- FeRhIr₂ (C2/m, monoclinic): r2SCAN meta-GGA max. atomic-sphere spin moment ms 3.23 μB
- Sc2MgPt3 (P4/mmm): r2SCAN meta-GGA plasma energy 6.72 eV, √⟨v_F²⟩ 8.31 ×10⁵ m/s, ρλ 9.43 ×10⁻¹⁶ Ω m², ωp,min 6.53 eV, largest principal plasma frequency 7.07 eV, ρλ along the most favorable axis 8.56 ×10⁻¹⁶ Ω m²